First-principles data

Formula & System & Functional & Remark & Result \\
\hline
bare Si0.5Ge0.5(100) in the p(2×2) buckled-dimer reconstruction & C atom (bonded to 3 H and Si; one of 2 alike) of intact adsorbed SiMe2(NMe2)2, θ = 0.82 nm⁻² & r2SCAN ΔSCF on r2SCAN+rVV10 geometries & its lab check passed, but had no case like this; one random arrangement of the alloy; at best metastable, as a reacted form is lower & core-level C 1s binding energy (from the vacuum level of the adsorbate-free surface, calibrated to one measured line) 289.47 eV \\
Ir(111)-(2×2)-O (θ = 1/4, fcc sites) & C atom (bonded to 3 H and C; C-C 1.52 Å; one of 2 alike) of intact adsorbed tBuNH2, θ = 0.98 nm⁻² & r2SCAN ΔSCF on r2SCAN+rVV10 geometries & its lab check passed, but had no case like this & core-level C 1s binding energy (from the Fermi level, calibrated to one measured line) 284.28 eV \\